Calculated properties

- (101)-oriented alpha-cristobalite SiO2 with a silanol number of 4.9 OH/nm2 (all single silanols), reaction Ge-O-H* + Zr(NMe2)4 → Ge-O-Zr(NMe2)3* + HNMe2 (next cycle's ligand exchange; following O-H* + GeCl4 → O-GeCl3* + HCl and then O-GeCl3* + H2O → O-GeCl2(OH)* + HCl and then O-GeCl2(OH)* + H2O → O-GeCl(OH)2* + HCl and then O-GeCl(OH)2* + H2O → O-Ge(OH)3* + HCl; the grafted Ge is bonded to one O of the surface), lateral cell size 1.63 nm²: HSE06-D3(BJ)//r2SCAN+rVV10 (remark: r2SCAN+rVV10 missed its lab check on barriers; no saddle was found; the barrier from the intact adsorbed state is unknown) overall barrier (largest rise from any state to a later one, desorption included) 0.59 eV
- GaN (P63mc), ordered alloy with Ge on 1 of 8 Ga sites, wurtzite phase, neutral Ga7GeN8 cell with P3m1 symmetry, under uniaxial tensile stress in the [0001] direction: DFT (r2SCAN) (remark: run without spin, though a magnetic state lies lower at the highest stress) true tensile stress (at 1% tensile strain) 2.82 GPa, true tensile stress (at 2.5% tensile strain) 7.06 GPa, true tensile stress (at 5% tensile strain) 13.8 GPa, true tensile stress (at 7.5% tensile strain) 19.7 GPa, true tensile stress (at 10% tensile strain) 24.2 GPa, true tensile stress (at 11.2% tensile strain) 26.0 GPa
- XeF2 on freestanding 1L-WS2, undissociated, 0.72 molecules/nm²: HSE06-D3//r2SCAN+rVV10 (remark: not checked against measurements) adsorption energy (negative if bound) -0.38 eV
- HfO2(-111) (monoclinic, clean surface), O atom (bonded to C, and to Hf of the surface; O-C 1.29 Å, O-surface Hf 2.13 Å) of intact adsorbed CoCp(CO)2, adsorbed at an areal density of 0.76/nm²: r2SCAN+rVV10 height above the adsorbate-free surface's top heavy atom 1.2 Å
- gaseous WCl5(OtBu), name: (tert-butoxo)pentachlorotungsten: binary-encounter-Bethe (BEB) theory on G0W0 levels//ωB97X-D3(BJ) (remark: not checked against measurements) electron-impact ionization rate coefficient (Maxwellian electrons, kT = 2 eV) 6.9e-16 m³/s, electron-impact ionization rate coefficient (Maxwellian electrons, kT = 3 eV) 6.4e-15 m³/s, electron-impact ionization rate coefficient (Maxwellian electrons, kT = 5 eV) 4.5e-14 m³/s, electron-impact ionization rate coefficient (Maxwellian electrons, kT = 10 eV) 2.4e-13 m³/s
- Ti substituting for Si at the coincidence interface of tetragonal WSi2(110) with Si-terminated 3C-SiC(111), one solute atom per 0.71 nm², matched at 4:9 surface cells, rotated by 0.2°, SiC strained by -1.7% and -2.5%: DFT (PBEsol) (remark: not checked against measurements; an idealized interface, with no sites tried inside the SiC) segregation energy from a substitutional site in bulk WSi2 (negative if bound) (most stable site) -1.91 eV
- amorphous In-Ga-Zn-O (In:Ga:Zn = 3:1:2), In atom (bonded to 6 O; 3.07 Å from the defect) at an O vacancy holding two H (charge +2; as one H on metal and a hydroxyl; the missing O was bonded to 1 In and 2 Zn; nearest metals Zn at 1.9 Å, Zn at 2.0 Å, In at 2.1 Å, In at 3.3 Å and Ga at 3.4 Å): DFT (r2SCAN) (remark: not checked against measurements; a learned potential made the glass; without the cell's charged background, about 0.2 eV higher per unit of positive charge; with the core hole its sign may differ) initial-state In 1s binding-energy shift (relative to its element's mean in the defect-free film) 0.15 eV, initial-state In 1s binding-energy shift (relative to the same atom without the defect) 0.09 eV
- bare RuAl(110) surface, ordered monolayer of the thiol C6H6S (R-SH → RS* + ½ H2, R = phenyl), surface density 3.19 molecules per nm², 2 in each cell: r2SCAN+rVV10 on rev-vdW-DF2 geometries (remark: this kind of calculation missed its lab check; r2SCAN+rVV10's magnetism here may be an artefact; such changes were mostly too negative; a ring has leant over, and binds through its carbons) change in work function on coating -1.30 eV
- a-InGaO (In:Ga = 3:1), O atom (bonded to 4 In; 3.31 Å from the defect) at an O vacancy holding two H (charge 0; as two H on metals; the missing O was bonded to 3 In and 1 Ga; nearest metals Ga at 2.1 Å, In at 2.2 Å, In at 2.2 Å, In at 2.3 Å and In at 3.6 Å): DFT (r2SCAN) (remark: not checked against measurements; a learned potential made the glass; with the core hole its sign may differ) initial-state O 1s binding-energy shift (relative to its element's mean in the defect-free film) -0.19 eV, initial-state O 1s binding-energy shift (relative to the same atom without the defect) 0.00 eV
- GaAs, point defect Ta_Ga, charge +1, spin 1/2, about D2d symmetry, nucleus: As with 4 Ga at 2.45 to 2.46 Å, 4.7 Å from the atom with the most spin, mean of 8 alike: r2SCAN on HSE06 geometries (remark: the isotropic part lacks core polarization; in a test radical the isotropic part was over 25% off the all-electron value) isotropic ⁷⁵As hyperfine coupling a 1.88 MHz, axial ⁷⁵As hyperfine coupling b (A∥ = a + 2b) 0.70 MHz
- TaN (P-62m), ε-phase structure, in tension along [2-1-10], other stresses relaxed: DFT (r2SCAN) transverse strain (along [0001], at 20.9% tensile strain) -1.9 %, transverse strain (along [0001], at 21.2% tensile strain) -1.9 %, transverse strain (along [0001], at 22.5% tensile strain) -1.8 %
- a-InGaZnO4, O atom (bonded to 2 Ga and 1 Zn; 3.20 Å from the defect) at an O vacancy with one H 2.1 Å away (charge -1; as H on metal; the missing O was bonded to 1 Ga and 2 Zn; the metals nearest to the vacant site are Zn at 1.4 Å, Ga at 1.6 Å, Zn at 2.8 Å, Zn at 3.4 Å and Zn at 3.6 Å): DFT (r2SCAN) (remark: not checked against measurements; a learned potential made the glass; metals trap two of the electrons, and in HSE06 such forms are almost never as stable as charge +1; without the cell's charged background, about 0.2 eV higher per unit of positive charge; with the core hole its sign may differ) initial-state O 1s binding-energy shift (relative to its element's mean in the defect-free film) 0.16 eV, initial-state O 1s binding-energy shift (relative to the same atom without the defect) 0.07 eV
- amorphous In-Ga oxide (In:Ga = 1:1), O atom (bonded to 1 In and 2 Ga; 3.20 Å from the defect) at an O vacancy (charge +2; the missing O was bonded to 1 In and 2 Ga; nearest metals Ga at 2.1 Å, In at 2.3 Å, Ga at 2.4 Å, Ga at 3.0 Å and In at 3.5 Å): DFT (r2SCAN) (remark: not checked against measurements; a learned potential made the glass; without the cell's charged background, about 0.2 eV higher per unit of positive charge; with the core hole its sign may differ) initial-state O 1s binding-energy shift (relative to its element's mean in the defect-free film) 0.04 eV, initial-state O 1s binding-energy shift (relative to the same atom without the defect) -0.06 eV
- individual Zn atom on a free-standing 1H-WSe2 monolayer in which O occupies one Se site of the upper Se plane: rev-vdW-DF2 on r2SCAN+rVV10 geometries (remark: the same calculation in r2SCAN+rVV10 missed its lab check) binding energy (at its deepest site, against the free atom, positive if bound) 0.27 eV, energy relative to the free atom (at the transition state for passing through) 4.29 eV, energy relative to an adatom on the pristine sheet (at its deepest site) -0.12 eV, energy relative to an adatom on the pristine sheet (at the transition state for passing through) 4.44 eV
- the gas-phase protolysis Mo(OH)3Cl + H2O → Mo(OH)4 + HCl: ωB97X-D3(BJ) reaction entropy at 298 K and 1 bar 12.6 J/(mol K), zero-point contribution to the reaction enthalpy -8.3 kJ/mol
- initially clean Au(100) after adsorption of 11.9 F atoms per nm², reaction 1/2 F2(g) → F(surface), A = 1.34 nm² per surface cell: r2SCAN+rVV10 (remark: this method missed its lab check; a rebuilt layer, which a real surface needn't reach) mean reaction energy (from zero up to this coverage) -1.92 eV, mean reaction energy (from 8.9 per nm² up to this coverage) -1.73 eV
- amorphous In-Zn oxide (In:Zn = 1:2), O atom (bonded to 1 In and 3 Zn; 3.35 Å from the defect) at interstitial H (charge +1; as a hydroxyl; nearest metals Zn at 2.4 Å, Zn at 2.4 Å, Zn at 2.5 Å, Zn at 2.6 Å and In at 2.8 Å): DFT (r2SCAN) (remark: such values missed their lab check; a learned potential made the glass; the sign means little, as η is near 1) quadrupole coupling C_Q of ¹⁷O -2.10 MHz, field-gradient asymmetry η 0.99
- gas-phase protonolysis TS for Pt(NH2)3F3 + NH3 → Pt(NH2)4F2 + HF, on the S = 0 spin surface: ωB97X-D3(BJ) magnitude of the imaginary frequency 186 cm-1, total Hirshfeld charge on the first reactant's atoms -0.27 e
- reaction MoO2(acac)2* → MoO2(CH3C(O)CC(CH3)O)(acac)* + H* on Mo(110) precovered with 24.0 B per nm², 1.75 nm² cell, acac: acetylacetonate: harmonic transition-state theory on r2SCAN+rVV10//rev-vdW-DF2 (remark: the same calculation in rev-vdW-DF2 missed its lab check on clean surfaces' barriers; a ligand has nearly left the adsorbed molecule; the barrier may be too high, as the path starts above the reactants' lowest state; the search may have missed a lower arrangement of the layer; may be too fast, as any rise to the separated fragments isn't counted) log10 of the forward rate constant in s⁻¹ (200 °C) -6.3, log10 of the forward rate constant in s⁻¹ (300 °C) -2.9, log10 of the forward rate constant in s⁻¹ (400 °C) -0.5
- the gas-phase dissociation PtBr2(CO)2 → PtBr(CO)2 + Br: CCSD(T)//ωB97X-D3(BJ) (remark: not checked against measurements) bond dissociation energy at 0 K 2.87 eV
- bare InAs(110) surface, band of the antisymmetric Si-C stretch of CH3 bonded to Si (mixed with the rock of CH3 bonded to Si; one mode per cell) at the reacting site after the step SiMe3(NMe2) → SiMe3* + NMe2*, A_cell = 1.6 nm²: DFT (PBEsol) (remark: the product may have lower forms) mean length of the stretching bonds 1.874 Å
- a-GaZnO (Ga:Zn = 5:1), Zn atom (bonded to 5 O; 2.37 Å from the defect) at interstitial H (charge +1; as a hydroxyl; nearest metals Ga at 2.3 Å, Zn at 2.4 Å, Zn at 2.8 Å, Ga at 3.0 Å and Ga at 3.3 Å): LAK on r2SCAN geometries (remark: such values missed their lab check; a learned potential made the glass) quadrupole coupling C_Q of ⁶⁷Zn -6.9 MHz
- interstitial H near the interface of Si3N4 on Si(111), 0.6 Å into the amorphous Si3N4 from interface 1, bonded to 1 N at charge +1, bonded to 1 Si at charge -1: DFT (r2SCAN) (remark: one site in one model; a metastable level in HSE06; its rebonding leaves an atom further out short of a bond; the same calculation in HSE06 missed its lab check) transition level above valence band of Si (0/-1) 0.41 eV
- beta-Si3N4 (P63/m), point defect Ir_i, q = +2, S = 1/2, approximately Ci symmetry: DD-PBE0 on HSE06 geometries net spin on all the Ir atoms 0.74 electrons, net spin on all the N atoms 0.26 electrons, net spin on all the Si atoms 0.00 electrons
- clean Cu(100), ordered monolayer of the alcohol C10H5F17O (R-OH → RO* + ½ H2, R = 1H,1H,2H,2H-perfluorodecyl), surface density 3.16 molecules per nm², 1 in each cell: rev-vdW-DF2 (remark: this kind of calculation missed its lab check) monolayer thickness (from the uncoated surface's top atom to the molecules', not counting H) 12.4 Å
- otherwise bare Si0.5Ge0.5(001)-2×1 surface, biaxially strained by −2.0% to match the in-plane lattice of Si, reaction Si2H5* → SiH2* + SiH3* (decomposition of an adsorbed fragment; the group's SiH3 moves to a surface Si atom that is two bonds from its site, and its Si atom bonds to a surface Ge atom that is two bonds from its site) at the two atoms of one dimer (Si-Si2H5 and Si-H), lateral cell area of 2.36 nm²: RPBE//r2SCAN+rVV10 (remark: r2SCAN+rVV10 missed its lab check on barriers; a lower path may exist; one random arrangement of the alloy; the reference surface isn't in its lowest form) activation barrier (largest rise from a minimum to a saddle) 1.89 eV
- single Mn atom adsorbed on the Ag(111) surface at a biaxial tensile strain of 1.5%: transition-state theory on PBEsol with r2SCAN+rVV10's prefactor (remark: not checked against measurements; only a scale, as the barrier is under 3 kT) rate per path of hopping in the easiest direction (25 °C) 1.8e+11 s⁻¹, rate per path of hopping in the easiest direction (100 °C) 2.8e+11 s⁻¹, rate per path of hopping in the easiest direction (250 °C) 4.7e+11 s⁻¹, rate per path of hopping in the easiest direction (400 °C) 6.2e+11 s⁻¹
- single interstitial Hf atom in a-Ni60Nb40, atom relaxed after insertion at the largest voids, unweighted mean over sites: RPBE on r2SCAN geometries (remark: the same calculation in r2SCAN missed its lab check; a learned potential made the glass; single hops understate the barrier to diffusion) barrier of the easiest single hop 1.77 eV
- a-GaZnO (Ga:Zn = 1:1), Ga atom (bonded to 4 O; 3.26 Å from the defect) at an O vacancy (charge 0; the missing O was bonded to 1 Ga and 2 Zn; nearest metals Ga at 1.4 Å, Zn at 1.5 Å, Zn at 1.8 Å, Ga at 3.3 Å and Ga at 3.4 Å): DFT (r2SCAN) (remark: such values missed their lab check; a learned potential made the glass) quadrupole coupling C_Q of ⁷¹Ga 22.7 MHz, field-gradient asymmetry η 0.51
- a-InGaO (In:Ga = 2:1), O atom (bonded to 3 In and 1 Ga; 2.68 Å from the defect) at an O vacancy holding one H (charge -1; as H on metal; the missing O was bonded to 2 In and 1 Ga; nearest metals Ga at 1.6 Å, In at 1.9 Å, In at 2.4 Å, In at 3.1 Å and Ga at 3.1 Å): DFT (r2SCAN) (remark: not checked against measurements; a learned potential made the glass; metals trap two of the electrons, and in HSE06 such forms are almost never as stable as charge +1; without the cell's charged background, about 0.2 eV higher per unit of positive charge; with the core hole its sign may differ) initial-state O 1s binding-energy shift (relative to its element's mean in the defect-free film) 0.18 eV, initial-state O 1s binding-energy shift (relative to the same atom without the defect) 0.00 eV
- HCO* → CO* + H* on Al/Cu-terminated η2-CuAl(001) (axes b < c < a): RPBE//rev-vdW-DF2 (remark: not checked against measurements) reaction energy (each species adsorbed separately) 0.55 eV
- gas-phase protonolysis TS for In(CH3)3 + PH3 → In(CH3)2(PH2) + CH4, on the S = 0 spin surface: ωB97X-D3(BJ) In-C distance (breaking bond) 2.37 Å, In-C Mayer bond order (breaking bond) 0.57, H-P distance (breaking bond) 1.76 Å, H-P Mayer bond order (breaking bond) 0.52, In-P distance (forming bond) 2.72 Å, In-P Mayer bond order (forming bond) 0.40